Computed values

We ran r2SCAN+rVV10 on a surface O atom (bonded to Si, and to Zn of the adsorbate; 0.2 Å below the adsorbate-free surface's top heavy atom) beside the adsorbed product of the step Zn-O-H* + Hf(NMe2)4 → Zn-O-Hf(NMe2)3* + HNMe2 (earlier: ZnMe2 binds at O-H and loses Me as CH4, then H2O replaces the grafted group's Me with OH, releasing CH4) on hydroxylated α-cristobalite SiO₂(101) (single silanols, 4.9 OH/nm²) (surface concentration Γ = 0.61 nm⁻²) (remark: the product may have lower forms) and found that its oxygen–silicon bond length is 1.58 Å and its O–Zn bond length to the adsorbate is 1.83 Å.

We ran r2SCAN+rVV10 on a surface O atom (bonded to Si, and to Hf of the adsorbate; level with the adsorbate-free surface's top heavy atom) beside the adsorbed product of the step O-H* + HfCl4 → O-HfCl3* + HCl on Si₀.₅Ge₀.₅(100) passivated with OH on the Si end and H on the Ge end of every dimer, switching sides from one dimer to the next in the row (surface concentration Γ = 0.82 nm⁻²) (remark: one random arrangement of the alloy; the product may have lower forms) and found that its oxygen–silicon bond length is 1.67 Å and its O–Hf bond length to the adsorbate is 1.88 Å.